Simulation summary

Q: What does r2SCAN+rVV10 give for HgSn3SbP (space group P21/m)?
A: The shear modulus is 15 GPa and the Young's modulus is 39 GPa.